Computed values

Calculations on the (1 1 0) facet of cubic PbCdNa2 (F-43m) (8.0 Å film) with WC yield a density of states within about 0.2 eV of the Fermi level of 0.414 states/eV per atom.
Calculations on a (001) slab of Cu3Ni2 (about 13 Å thick ({110} on the underlying cubic axes)) with PW91 yield a magnetic moment of 0.11 μB/atom.
Calculations on the (0 1 0) facet of orthorhombic NiCoSi2 (Pmn21) (10.3 Å film) with r²SCAN yield a density of states within about 0.2 eV of the Fermi level of 0.655 states/eV per atom.
With GGA-PBEsol, we obtain for In_Ge in hexagonal Ge3Si3N8 (P-6) (1 in 6) a lattice constant a of 7.936 Å, a lattice constant c of 3.033 Å, a mean distance from the doped site to its 4 nearest neighbours of 2.032 Å and a change in volume per atom of 3.172 %.
With GGA-PBE, we obtain for the (10-11) facet of hexagonal AlNi (P6/mmm) (4.8 Å film) (remark: doubtful: it includes the strain energy of another functional's geometry) a surface energy of 2.41 J/m2.
Calculations on alpha-Al2O3 with GGA-PBE yield a calculated band gap of 6.13 eV. In the lab, it shows a band gap of 8.7 eV (α, single crystal).
With r²SCAN, we obtain for alpha-quartz SiO2 (P3221) (remark: doubtful: it includes the strain energy of another functional's geometry) a formation energy of -2.94 eV/atom. In the lab, SiO2 (P3221) shows a formation enthalpy of -910.94 kJ/mol (alpha quartz).
Calculations on the (110) surface of Lu2Si2O7 (C2/m) (5.3 Å film) with GGA-PBE yield an electron affinity of 2.85 eV.